Calculated properties

Crystal  Space group  Functional  Li K-edge XLD [Mb]  Bethe-Salpeter exciton binding energy E_b of the first Li 1s absorption peak [eV]
ordered Rb0.75Li0.25F  R-3c, #167  BSE on r2SCAN  19.60  2.7